Relaxed structures from a DFT study of Cu on Ga's site at the Ga core of the Lomer edge dislocation in GaP (F-43m)

They can include metastable forms and reference structures, such as a clean host or a free molecule. Learned potentials proposed many of the starting structures, and made any amorphous part.

The defect in the dipole's cell (CuGa279P280, charge -1, net moment 1 μB), relaxed in r2SCAN:
560
Lattice="19.1433 -19.3605 -1.9294 19.1434 19.3605 1.9258 0 0 15.4207" pbc="T T T"
Ga 19.175 -17.3 -0.001
P 17.371 -15.867 -0.001
P 21.189 -15.92 -0.001
Ga 19.661 -11.767 -0.002
Ga 23.495 -11.803 -0.002
Ga 15.915 -11.665 -0.002
Ga 12.153 -11.502 -0.002
P 25.494 -10.455 -0.003
P 21.597 -10.386 -0.003
P 10.212 -10.253 -0.001
P 14.084 -10.256 -0.003
P 17.826 -10.332 -0.003
Ga 8.302 -6.415 0
Ga 12.132 -6.408 -0.002
Ga 15.891 -6.291 -0.008
Ga 19.601 -6.21 -0.002
Ga 23.45 -6.207 0
Ga 27.378 -6.125 -0.002
Ga 31.325 -6.127 -0.002
P 10.214 -5.16 0
P 6.466 -5.024 0
P 13.966 -5.017 -0.004
P 17.676 -4.818 -0.017
P 21.481 -4.827 -0.002
P 25.359 -4.771 -0.003
P 33.352 -4.772 -0.002
P 29.355 -4.656 -0.002
Ga 9.008 -1.186 0
Ga 11.43 -1.186 -0.001
Ga 5.334 -0.789 0.001
Ga 15.114 -0.785 -0.007
Ga 18.965 -0.758 -0.027
Ga 1.476 -0.714 0.001
Ga 22.83 -0.676 -0.008
Ga 35.877 -0.67 -0.003
Ga 26.781 -0.577 -0.003
Ga 31.925 -0.575 -0.002
P 18.794 -18.648 1.927
Ga 21.401 -14.551 1.926
Ga 17.589 -14.505 1.926
P 23.41 -13.201 1.926
P 19.548 -13.137 1.926
P 15.842 -12.992 1.927
Ga 10.215 -8.962 1.927
Ga 14.079 -8.959 1.924
Ga 17.83 -8.991 1.926
Ga 21.602 -8.995 1.925
Ga 25.486 -9.025 1.926
P 8.276 -7.707 1.928
P 12.148 -7.701 1.926
P 15.957 -7.615 1.921
P 19.696 -7.588 1.924
P 23.537 -7.615 1.926
P 27.421 -7.563 1.926
Ga 10.215 -3.879 1.927
Ga 6.586 -3.715 1.928
Ga 13.851 -3.71 1.926
Ga 17.482 -3.482 1.923
Ga 21.29 -3.458 1.926
Ga 25.222 -3.373 1.925
Ga 33.484 -3.374 1.926
Ga 29.349 -3.224 1.925
P 8.459 -2.426 1.927
P 11.972 -2.428 1.927
P 4.925 -2.128 1.928
P 15.51 -2.126 1.924
P 19.299 -2.066 1.933
P 23.15 -2.035 1.925
P 35.564 -2.033 1.925
P 27.156 -1.929 1.926
P 31.555 -1.928 1.925
Ga 7.869 1.835 1.928
Ga 12.572 1.828 1.925
Ga 3.892 2.014 1.928
Ga 16.543 1.997 1.914
Ga 20.395 2.047 1.923
Ga 24.179 2.113 1.925
Ga 34.534 2.12 1.925
Ga 27.706 2.574 1.925
Ga 31.007 2.575 1.925
P 10.209 2.985 1.927
P 5.994 3.33 1.928
P 14.435 3.329 1.925
P 18.382 3.435 1.926
P 22.198 3.486 1.926
P 25.762 3.768 1.926
P 32.95 3.772 1.925
P 29.357 4.121 1.926
Ga 8.269 7.418 1.928
Ga 12.147 7.414 1.929
Ga 16.07 7.547 1.925
Ga 19.907 7.578 1.925
Ga 23.651 7.68 1.922
Ga 27.417 7.853 1.925
P 10.209 8.884 1.928
P 14.071 8.9 1.927
P 17.97 8.966 1.927
P 21.742 9.018 1.925
P 25.482 9.094 1.924
Ga 23.693 13.049 1.927
Ga 16.114 13.148 1.927
Ga 19.972 13.135 1.927
P 18.096 14.531 1.927
P 21.907 14.518 1.927
Ga 19.175 -17.3 3.854
P 17.371 -15.867 3.854
P 21.189 -15.92 3.854
Ga 19.66 -11.768 3.854
Ga 23.496 -11.804 3.853
Ga 15.914 -11.666 3.855
Ga 12.154 -11.501 3.855
P 25.496 -10.458 3.853
P 21.597 -10.387 3.853
P 10.213 -10.253 3.856
P 14.085 -10.253 3.854
P 17.825 -10.333 3.854
Ga 8.301 -6.415 3.855
Ga 12.129 -6.409 3.855
Ga 15.881 -6.306 3.854
Ga 19.6 -6.22 3.854
Ga 23.454 -6.211 3.853
Ga 27.379 -6.127 3.853
Ga 31.326 -6.128 3.853
P 10.212 -5.16 3.855
P 6.465 -5.024 3.856
P 13.963 -5.02 3.855
P 17.665 -4.84 3.853
P 21.479 -4.832 3.854
P 25.359 -4.772 3.853
P 33.352 -4.773 3.853
P 29.355 -4.657 3.853
Ga 9.007 -1.187 3.855
Ga 11.43 -1.188 3.855
Ga 5.334 -0.789 3.856
Ga 15.108 -0.794 3.854
Ga 1.476 -0.714 3.856
Ga 18.957 -0.723 3.854
Ga 22.834 -0.675 3.854
Ga 35.878 -0.67 3.853
Ga 26.784 -0.577 3.854
Ga 31.925 -0.576 3.853
P 7.433 0.517 3.855
P 13.001 0.514 3.855
P 3.526 0.666 3.856
P 16.908 0.666 3.854
P 20.778 0.71 3.854
P 24.662 0.782 3.854
P 34.052 0.786 3.853
P 28.236 1.293 3.853
P 30.477 1.295 3.853
Ga 10.21 4.45 3.855
Ga 6.155 4.715 3.855
Ga 14.27 4.706 3.855
Ga 18.167 4.796 3.855
Ga 21.98 4.844 3.855
Ga 25.664 5.09 3.854
Ga 33.048 5.095 3.853
Ga 29.358 5.369 3.853
P 8.25 5.971 3.855
P 12.172 5.967 3.855
P 16.158 6.154 3.855
P 20.02 6.214 3.855
P 23.726 6.361 3.854
P 27.423 6.571 3.854
P 31.29 6.576 3.853
Ga 10.209 10.328 3.855
Ga 14.078 10.331 3.855
Ga 17.966 10.355 3.855
Ga 21.74 10.357 3.854
Ga 25.493 10.386 3.854
P 16.034 11.744 3.855
P 23.616 11.732 3.854
P 12.146 11.796 3.855
P 19.874 11.766 3.855
Ga 18.28 15.907 3.855
Ga 22.101 15.877 3.854
P 20.28 17.295 3.854
P 18.794 -18.648 5.782
Ga 21.4 -14.551 5.782
Ga 17.588 -14.505 5.782
P 23.409 -13.201 5.781
P 19.547 -13.137 5.782
P 15.841 -12.992 5.783
Ga 10.215 -8.961 5.784
Ga 14.079 -8.959 5.785
Ga 17.83 -8.991 5.783
Ga 21.602 -8.995 5.781
Ga 25.487 -9.026 5.78
P 8.277 -7.706 5.784
P 12.149 -7.7 5.783
P 15.956 -7.615 5.787
P 19.696 -7.588 5.783
P 23.537 -7.615 5.781
P 27.421 -7.564 5.781
Ga 10.215 -3.879 5.783
Ga 6.586 -3.714 5.783
Ga 13.851 -3.71 5.784
Ga 17.482 -3.482 5.784
Ga 21.29 -3.458 5.781
Ga 25.222 -3.373 5.782
Ga 33.483 -3.374 5.781
Ga 29.349 -3.224 5.781
P 8.459 -2.426 5.783
P 11.972 -2.428 5.783
P 4.925 -2.128 5.783
P 15.51 -2.127 5.785
P 19.299 -2.067 5.775
P 23.15 -2.035 5.782
P 35.564 -2.033 5.78
P 27.156 -1.929 5.781
P 31.555 -1.928 5.781
Ga 7.869 1.835 5.783
Ga 12.571 1.828 5.785
Ga 3.892 2.014 5.784
Ga 16.543 1.997 5.795
Ga 20.395 2.047 5.786
Ga 24.179 2.113 5.784
Ga 34.534 2.12 5.78
Ga 27.706 2.574 5.781
Ga 31.007 2.575 5.781
P 10.209 2.985 5.783
P 5.994 3.33 5.783
P 14.435 3.329 5.785
P 18.382 3.435 5.784
P 22.198 3.486 5.783
P 25.762 3.768 5.781
P 32.95 3.772 5.781
P 29.357 4.121 5.781
Ga 8.271 7.416 5.782
Ga 12.147 7.414 5.782
Ga 16.07 7.547 5.784
Ga 19.907 7.578 5.785
Ga 23.651 7.68 5.786
Ga 27.418 7.853 5.782
P 10.21 8.883 5.782
P 14.071 8.9 5.782
P 17.971 8.966 5.783
P 21.742 9.018 5.783
P 25.482 9.094 5.784
Ga 23.693 13.049 5.782
Ga 16.114 13.148 5.783
Ga 19.972 13.135 5.782
P 18.096 14.531 5.782
P 21.907 14.518 5.782
Ga 19.175 -17.3 7.709
P 17.37 -15.867 7.709
P 21.189 -15.92 7.709
Ga 19.661 -11.767 7.71
Ga 23.495 -11.803 7.709
Ga 15.915 -11.665 7.71
Ga 12.153 -11.503 7.711
P 25.494 -10.455 7.71
P 21.597 -10.386 7.71
P 10.212 -10.253 7.711
P 14.084 -10.256 7.711
P 17.825 -10.332 7.711
Ga 8.303 -6.413 7.711
Ga 12.132 -6.407 7.711
Ga 15.891 -6.291 7.716
Ga 19.601 -6.21 7.709
Ga 23.45 -6.207 7.707
Ga 27.378 -6.125 7.708
Ga 31.325 -6.127 7.708
P 10.215 -5.159 7.711
P 6.466 -5.024 7.711
P 13.966 -5.016 7.713
P 17.675 -4.82 7.723
P 21.481 -4.827 7.709
P 25.359 -4.771 7.709
P 33.352 -4.772 7.708
P 29.354 -4.657 7.709
Ga 9.008 -1.186 7.71
Ga 11.43 -1.186 7.711
Ga 5.334 -0.789 7.711
Ga 15.114 -0.785 7.716
Ga 18.965 -0.759 7.735
Ga 1.476 -0.714 7.711
Ga 22.83 -0.676 7.716
Ga 35.877 -0.67 7.708
Ga 26.781 -0.577 7.71
Ga 31.925 -0.575 7.709
P 7.433 0.517 7.711
P 12.999 0.517 7.713
P 3.526 0.666 7.711
P 16.916 0.667 7.725
P 20.774 0.702 7.706
P 24.661 0.78 7.71
P 34.052 0.786 7.708
P 28.236 1.292 7.708
P 30.477 1.295 7.709
Ga 10.207 4.452 7.71
Ga 6.154 4.715 7.711
Ga 14.261 4.713 7.712
Ga 18.166 4.789 7.72
Ga 21.971 4.829 7.721
Ga 25.662 5.087 7.711
Ga 33.048 5.095 7.709
Ga 29.356 5.368 7.709
P 8.248 5.972 7.71
P 12.166 5.972 7.708
P 16.156 6.152 7.711
P 20.018 6.21 7.712
P 23.719 6.351 7.715
P 27.421 6.57 7.71
P 31.289 6.575 7.708
Ga 10.209 10.327 7.71
Ga 14.078 10.331 7.71
Ga 17.965 10.355 7.711
Ga 21.74 10.359 7.71
Ga 25.495 10.389 7.71
P 16.033 11.744 7.71
P 23.616 11.733 7.709
P 12.145 11.796 7.71
P 19.873 11.766 7.71
Ga 18.28 15.907 7.71
Ga 22.101 15.877 7.709
P 20.28 17.295 7.709
P 18.794 -18.648 9.637
Ga 21.4 -14.551 9.637
Ga 17.588 -14.505 9.637
P 23.408 -13.2 9.637
P 19.547 -13.137 9.637
P 15.841 -12.992 9.638
Ga 10.215 -8.961 9.638
Ga 14.08 -8.958 9.638
Ga 17.833 -8.987 9.638
Ga 21.601 -8.99 9.637
Ga 25.482 -9.02 9.637
Ga 29.35 -9.032 9.636
P 8.278 -7.705 9.639
P 12.149 -7.7 9.638
P 15.957 -7.614 9.64
P 19.697 -7.582 9.639
P 23.533 -7.607 9.639
P 27.419 -7.562 9.637
Ga 10.219 -3.878 9.638
Ga 6.586 -3.714 9.638
Ga 13.86 -3.702 9.64
Ga 21.245 -3.425 9.621
Ga 25.213 -3.368 9.636
Ga 33.483 -3.373 9.636
Ga 29.346 -3.223 9.636
P 8.46 -2.427 9.637
P 11.974 -2.426 9.639
P 4.926 -2.127 9.639
P 15.515 -2.116 9.644
P 23.143 -2.04 9.639
P 35.564 -2.033 9.635
P 27.153 -1.93 9.637
P 31.555 -1.928 9.636
Ga 7.868 1.837 9.638
Ga 12.56 1.836 9.64
Ga 3.891 2.014 9.639
Ga 24.172 2.107 9.643
Ga 34.533 2.12 9.635
Ga 27.703 2.572 9.637
Ga 31.005 2.575 9.637
P 10.203 2.988 9.637
P 5.993 3.33 9.638
P 14.417 3.339 9.635
P 18.372 3.42 9.64
P 22.177 3.457 9.648
P 25.756 3.763 9.637
P 32.948 3.772 9.636
P 29.354 4.12 9.636
Ga 8.268 7.418 9.638
Ga 12.145 7.415 9.637
Ga 16.069 7.545 9.639
Ga 19.906 7.578 9.64
Ga 23.652 7.681 9.639
Ga 27.417 7.853 9.637
P 10.208 8.884 9.638
P 14.07 8.9 9.638
P 17.97 8.965 9.638
P 21.741 9.018 9.638
P 25.482 9.094 9.638
Ga 23.694 13.05 9.637
Ga 16.114 13.148 9.638
Ga 19.972 13.136 9.637
P 18.095 14.531 9.637
P 21.907 14.519 9.637
Ga 17.52 -3.422 9.651
P 19.327 -1.99 9.699
Ga 16.514 1.992 9.678
Ga 20.371 1.997 9.666
Ga 19.175 -17.3 11.565
P 17.371 -15.867 11.564
P 21.189 -15.92 11.564
Ga 19.661 -11.767 11.564
Ga 23.494 -11.802 11.564
Ga 15.915 -11.665 11.565
Ga 12.153 -11.502 11.565
P 25.493 -10.454 11.564
P 21.597 -10.384 11.564
P 10.212 -10.254 11.565
P 14.084 -10.256 11.565
P 17.826 -10.332 11.565
Ga 8.303 -6.413 11.566
Ga 12.132 -6.407 11.565
Ga 15.894 -6.287 11.565
Ga 19.604 -6.2 11.564
Ga 23.436 -6.191 11.564
Ga 27.374 -6.123 11.564
Ga 31.324 -6.127 11.564
P 10.215 -5.159 11.566
P 6.466 -5.023 11.566
P 13.966 -5.016 11.565
P 17.675 -4.815 11.564
P 21.471 -4.801 11.564
P 25.356 -4.768 11.564
P 33.352 -4.772 11.564
P 29.353 -4.656 11.564
Ga 9.006 -1.189 11.566
Ga 11.432 -1.186 11.566
Ga 5.334 -0.788 11.566
Ga 15.133 -0.751 11.564
Ga 1.476 -0.714 11.566
Cu 18.874 -0.707 11.565
Ga 22.792 -0.672 11.564
Ga 35.877 -0.67 11.563
Ga 26.774 -0.577 11.564
Ga 31.925 -0.575 11.563
P 7.434 0.517 11.566
P 12.99 0.523 11.565
P 20.703 0.616 11.566
P 3.526 0.666 11.566
P 16.955 0.668 11.565
P 24.646 0.769 11.565
P 34.052 0.786 11.563
P 28.232 1.29 11.563
P 30.474 1.293 11.564
Ga 10.205 4.453 11.566
Ga 6.153 4.716 11.566
Ga 14.258 4.713 11.565
Ga 18.166 4.785 11.565
Ga 21.973 4.831 11.565
Ga 25.661 5.087 11.564
Ga 33.048 5.095 11.563
Ga 29.355 5.367 11.564
P 8.246 5.973 11.566
P 12.163 5.974 11.566
P 16.156 6.15 11.565
P 20.017 6.209 11.565
P 23.719 6.353 11.564
P 27.42 6.569 11.564
P 31.288 6.573 11.564
Ga 14.077 10.331 11.565
Ga 17.965 10.355 11.565
Ga 21.74 10.359 11.565
Ga 25.495 10.39 11.564
P 16.033 11.744 11.565
P 23.616 11.733 11.564
P 12.144 11.796 11.566
P 19.873 11.766 11.565
Ga 18.279 15.907 11.565
Ga 22.101 15.877 11.565
P 20.28 17.295 11.565
P 19.328 -1.989 13.431
P 18.794 -18.648 13.492
Ga 21.4 -14.551 13.492
Ga 17.589 -14.505 13.492
P 23.409 -13.201 13.491
P 19.547 -13.137 13.491
P 15.841 -12.992 13.492
Ga 10.215 -8.961 13.492
Ga 14.08 -8.958 13.491
Ga 17.833 -8.987 13.491
Ga 21.601 -8.99 13.491
Ga 25.482 -9.02 13.49
Ga 29.351 -9.032 13.492
P 8.278 -7.705 13.493
P 12.149 -7.7 13.492
P 15.957 -7.614 13.489
P 19.697 -7.582 13.49
P 23.533 -7.607 13.489
P 27.419 -7.562 13.491
Ga 10.218 -3.878 13.493
Ga 6.586 -3.714 13.494
Ga 13.86 -3.702 13.49
Ga 17.519 -3.421 13.475
Ga 21.246 -3.425 13.507
Ga 25.213 -3.368 13.491
Ga 33.483 -3.373 13.491
Ga 29.346 -3.222 13.491
P 8.46 -2.427 13.494
P 11.974 -2.427 13.493
P 4.926 -2.128 13.494
P 15.514 -2.115 13.485
P 23.143 -2.04 13.49
P 35.564 -2.033 13.491
P 27.154 -1.929 13.491
P 31.555 -1.928 13.491
Ga 7.868 1.837 13.494
Ga 12.561 1.836 13.491
Ga 3.891 2.014 13.494
Ga 16.514 1.992 13.452
Ga 20.371 1.998 13.465
Ga 24.172 2.107 13.486
Ga 34.533 2.12 13.49
Ga 27.702 2.572 13.491
Ga 31.005 2.575 13.49
P 10.203 2.988 13.494
P 5.993 3.33 13.493
P 14.418 3.339 13.496
P 18.372 3.42 13.491
P 22.177 3.458 13.483
P 25.756 3.763 13.49
P 32.948 3.771 13.491
P 29.353 4.119 13.491
Ga 8.268 7.418 13.494
Ga 12.145 7.415 13.494
Ga 16.069 7.545 13.491
Ga 19.906 7.578 13.49
Ga 23.652 7.681 13.49
Ga 27.417 7.853 13.491
P 10.208 8.884 13.494
P 14.07 8.9 13.493
P 17.969 8.966 13.492
P 21.741 9.018 13.492
P 25.483 9.094 13.491
Ga 23.694 13.05 13.492
Ga 16.113 13.149 13.493
Ga 19.972 13.136 13.492
P 18.095 14.531 13.492
P 21.907 14.519 13.492
P 7.433 0.517 15.421
P 12.999 0.517 15.417
P 3.526 0.666 15.422
P 16.916 0.667 15.405
P 20.774 0.702 15.424
P 24.661 0.781 15.419
P 34.052 0.786 15.418
P 28.235 1.292 15.419
P 30.476 1.294 15.419
Ga 10.207 4.453 15.421
Ga 6.154 4.716 15.421
Ga 14.261 4.713 15.419
Ga 18.166 4.79 15.411
Ga 21.971 4.83 15.409
Ga 25.661 5.087 15.417
Ga 33.048 5.095 15.418
Ga 29.355 5.367 15.418
P 8.248 5.972 15.421
P 12.165 5.973 15.423
P 16.156 6.152 15.42
P 20.018 6.21 15.418
P 23.719 6.352 15.414
P 27.42 6.569 15.418
P 31.288 6.574 15.418
Ga 14.077 10.331 15.42
Ga 17.965 10.355 15.419
Ga 21.74 10.359 15.419
Ga 25.495 10.39 15.418
P 16.033 11.744 15.42
P 23.616 11.733 15.419
P 12.145 11.796 15.421
P 19.873 11.766 15.42
Ga 18.28 15.907 15.42
Ga 22.101 15.877 15.42
P 20.28 17.295 15.42
